Si (Fd-3m), ordered alloy with Sn on 1 of 16 Si sites, neutral Si15Sn cell of symmetry F-43m, in shear on (111) along [11-2], other stresses relaxed by DFT-PBEsol (remark: not checked against measurements; earlier instabilities weren't tested) => ideal shear strength (first peak of the true stress) 5.93 GPa, engineering shear strain at the peak stress 28 %, change in the ideal shear strength from the pure host's -11.5 %